DFT results

[r2SCAN meta-GGA] TiCr2P3 (Pm): mean Bader charge (Ti) = 1.52 e, mean Bader charge (Cr) = 1.06 e, mean Bader charge (P) = -1.21 e
[r2SCAN+rVV10] triclinic C12H8O14Sr2 (P-1, no. 2): mean Bader charge (Sr) = 1.71 e, mean Bader charge (H) = 0.50 e, mean Bader charge (C) = 0.86 e, mean Bader charge (O) = -1.27 e